Computed values

Crystal, Symmetry, System, Functional, Result, experimental value
SnB2O3F2, "P3, no. 143", element: Sn, "a learned potential, harmonic, on a structure that the potential relaxed and DFT didn't", "minimum optical mode frequency at Γ from a machine-learning force field (MLFF, imaginary modes negative) 91 cm^-1; MLIP highest zone-center phonon frequency without the non-analytical correction 1074 cm^-1; minimum phonon frequency over cell-doubling q-points with a machine-learned interatomic potential (negative values denote imaginary frequencies) 48 cm^-1; wavenumber of the largest imaginary mode from a machine-learned force field (written as negative, 0 if absent) 0 cm^-1; MLIP maximum phonon frequency 1236 cm^-1; first moment of the normalised phonon DOS from a machine-learned potential 520 cm^-1", -
AlGeSe, "R-3m, no. 166", -, an optimally tuned hybrid with spin-orbit coupling, theoretical bandgap energy 1.52 eV, -
NbBr2Cl3, C2/m, -, HSE06 hybrid DFT, theoretical lowest direct bandgap 2.70 eV, -
1T-palladium ditelluride, -, -, r2SCAN+rVV10, formation enthalpy -0.35 eV/atom, "formation enthalpy = -75.75 kJ/mol (298.15 K, solution calorimetry)"
NaAsF4, "C2, no. 5", -, GGA-PBEsol, V/N 17.6 Å³/atom, -
Ba3LaP3, "R3c, no. 161", -, r2SCAN+rVV10, magnetization M 0.00 μB per atom, -
Ni3Cu, Pm-3m, -, r2SCAN meta-GGA, V/N 10.7 Å³/atom, -
TlGeCl3, "R3c, no. 161", -, r2SCAN meta-GGA, density ρ 4.17 g cm⁻³; energy relative to competing phases 25 meV per atom; cohesion energy 3.01 eV/atom, -
LaY, P63/mmc, -, isotropic Eliashberg theory in PBEsol, isotropic Migdal–Eliashberg critical temperature 4.1 K, LaY (phase not stated): superconducting temperature = 1.7 K
K2Li(BF4)3, "P-3c1, no. 165", -, r2SCAN+rVV10, formation enthalpy -3.23 eV/atom, -
Ba4MgAg2Pb, "I4/mmm, no. 139", -, r2SCAN meta-GGA, V/N 37.5 Å³/atom, -
CsNbSe2S, "Cmc2_1, no. 36", -, HSE06 hybrid DFT, theoretical bandgap energy 0.69 eV, -
LiAgCeCl6, "P312, no. 149", -, r2SCAN+rVV10, theoretical bandgap energy 0.78 eV, -
epsilon-Ag3Sn, -, -, "PBEsol, quasi-harmonic to first order", orientationally averaged linear TEC α at room temperature (GGA-PBEsol) 20.4 ×10⁻⁶ K⁻¹; average Grüneisen parameter at room temperature (PBEsol) 2.67; thermal pressure coefficient αK_T at room temperature (PBEsol) 6.00 MPa/K, linear thermal expansion coefficient = 21 10⁻⁶/K (298 to 333 K)
NaMgP, "P4/nmm, no. 129", -, r2SCAN+rVV10, magnetization M 0.00 μB per atom, -
CuBSeS, "Cc, no. 9", -, r2SCAN meta-GGA, magnetization M 0.00 μB per atom, -
cesium hexachlororhenate, "Fm-3m, no. 225", -, r2SCAN+rVV10, magnetization M 0.00 μB per atom, -
Pb2Bi2HgSe5, "R-3m, no. 166", -, "r2SCAN, of the electrons alone, at long wavelengths", index of refraction 3.902; birefringence 0.422, -
Ba4AlSi3, "Amm2, no. 38", -, r2SCAN meta-GGA, rms electron velocity at the Fermi level 2.72 10⁵ m/s, -
Sr3Mg3CuCd2, "P-62m, no. 189", -, r2SCAN meta-GGA, magnetization M 0.00 μB per atom, -
Cs2PbSnBr6, "Fm-3m, no. 225", -, r2SCAN+rVV10, effective mass of electrons 0.25 m_e, -
Cs2Al[B(OH)4](OH)4, "P-4, no. 81", -, r2SCAN meta-GGA, magnetization M 0.00 μB per atom, -
calcium pyrotantalate, "P2_1, no. 4", -, "r2SCAN, of the electrons alone, at long wavelengths", index of refraction 2.041; birefringence 0.076, -
LiCuTa2O6, "R3, no. 146", -, HSE06 hybrid DFT, theoretical bandgap energy 2.74 eV, -